| compound | space group | case | theory | long-wavelength refractive index (IPA) | long-wavelength birefringence in the independent-particle approximation |
|---|---|---|---|---|---|
| CsScSe₂ | R3̄m, #166 | gap: own, wavelength: 589, thickness: 500 | r²SCAN+rVV10 with independent particles and r²SCAN+rVV10's gap, at long wavelengths | 2.54 | 0.134 |
| B₃AsSe₆ | Pa3̄, #205 | gap: HSE06, wavelength: 405, thickness: 500 | r²SCAN with independent particles and HSE06's gap, at long wavelengths | 2.20 | 0.000 |
| Cs4Br9Cl3 | Pm | gap: HSE06, wavelength: 589, thickness: 500 | r²SCAN+rVV10 with independent particles and HSE06's gap, at long wavelengths | 1.99 | 0.597 |
| Na3TlF6 | R3 | gap: HSE06, wavelength: 589, thickness: 500 | r²SCAN with independent particles and HSE06's gap, at long wavelengths | 1.45 | 0.006 |